Calculated properties

ScCrS3 (R-3), calcium dopant on a scandium site (Ca_Sc), 1 in 6 by GGA-PBEsol => net magnetic moment of the simulation cell (spin only) 17 μ_B, maximum spin magnetic moment on a single atom 2.655 μ_B
Rb2CdCl2Br2 (I4/mmm), neutral bromine vacancy (V_Br), 35-atom cell by HSE (remark: doubtful) => net magnetic moment of the simulation cell (spin only) 1 μ_B
K2ScInO4 (P2/m), phosphorus dopant on an oxygen site (P_O) (next to 2 In and 1 Sc), 1 in 16 by r2SCAN+rVV10 => net magnetic moment of the simulation cell (spin only) 1 μ_B, maximum spin magnetic moment on a single atom 0.492 μ_B
germanium carbide (P3m1), antimony dopant on a germanium site (Sb_Ge) (site 5 of 5), 20% Sb by MS2 => net magnetic moment of the simulation cell (spin only) 1 μ_B, maximum spin magnetic moment on a single atom 0.249 μ_B
LaOH (F-43m), fluorine dopant on an oxygen site (F_O), 1 in 8 by DD-RSH-CAM (remark: doubtful) => net magnetic moment of the simulation cell (spin only) 0.250 μ_B, maximum spin magnetic moment on a single atom 0.013 μ_B
BaV3O8 (P21/m), potassium dopant on a barium site (K_Ba), 1 in 4 by GGA-PBEsol => net magnetic moment of the simulation cell (spin only) 3 μ_B, maximum spin magnetic moment on a single atom 0.442 μ_B
GaAl7P4As4 (P1), neutral phosphorus vacancy (V_P) (site 4 of 4), 32-atom cell by DFT-LDA (remark: doubtful) => net magnetic moment of the simulation cell (spin only) 0.292 μ_B, maximum spin magnetic moment on a single atom 0.031 μ_B
BiNbO4 (P-1), Sr substituting for Bi (6-fold site), 25% Sr by r2SCAN+rVV10 => net magnetic moment of the simulation cell (spin only) 1 μ_B, maximum spin magnetic moment on a single atom 0.177 μ_B